Simulation summary

formula	symmetry	functional	remark	elastic Debye temperature [K]
MgLa2ZrO6	C2/m, no. 12	GGA-PBEsol	-	473.4
Y5Pb2O12	C2/m, no. 12	GGA-PBEsol	-	387.2
Sc2Se3	Immm	GGA-PBEsol	-	311.1
ordered Mg0.8Zn0.2Se	R3m, no. 160	GGA-PBEsol	-	243.4
MgAg2SiSSe3	Cm	GGA-PBEsol	-	211.8
GaAl3B2As6	P3m1, no. 156	GGA-PBEsol	-	407.1
CaSnTe2	R-3m	GGA-PBEsol	-	222.5
Sn2GeSe2S	Cm, no. 8	PET-MAD-S 1.6 (machine-learned potential)	doubtful: it relaxed to a cell whose proportions differ from the given one's by over 8%	196.0
β-Sn3N4	-	GGA-PBEsol	-	304.2
CsInSe2	I-4m2, no. 119	GGA-PBEsol	-	183.2
NaBiSn2O6	R3, no. 146	GGA-PBEsol	-	419.5
NaSbS2	R3m, no. 160	GGA-PBEsol	-	275.2
TaRu3RhAl3	Amm2, no. 38	GGA-PBEsol	-	482.2
Ca6Se5	C2/m	GGA-PBEsol	-	317.2
ScRh2Ni	P4/mmm	HSE	-	424.0
RbCsZn2As2	P-3m1, no. 164	GGA-PBEsol	-	234.9
B4PAsSb2	Pmm2, no. 25	PET-MAD-S 1.6 (machine-learned potential)	-	588.1
CaPtGe	Imm2, no. 44	GGA-PBEsol	-	273.7
Sr2SeH2	P-3m1, no. 164	GGA-PBEsol	-	305.7
ordered Ca0.5Sr0.5F	R-3m, no. 166	LDA	-	318.1
TaIrRhZn	I-4m2, no. 119	GGA-PBEsol	-	345.9
Hf2AlSi2	Immm	GGA-PBEsol	-	405.7
BaSiP2O8	C2/m, no. 12	GGA-PBEsol	-	546.7
Ag2HgSiSSe3	Cm	GGA-PBEsol	-	176.9
La10PN	P2/m, no. 10	GGA-PBEsol	-	162.3
LiScSSe	Cc, no. 9	PET-OMat-S (machine-learned potential)	-	215.3
VGeSb	I4mm, no. 107	GGA-PBEsol	-	409.8
ordered Ga0.2Sc0.8N	I4/m, no. 87	r²SCAN	-	814.8
NaLiBF5	C2/c, no. 15	GGA-PBEsol	-	385.5
MgCdSi2P4	I-4, no. 82	GGA-PBEsol	-	410.2
In4NP2As	Cm, no. 8	GGA-PBEsol	-	280.9
SrBeAsH	P3m1	GGA-PBEsol	-	444.0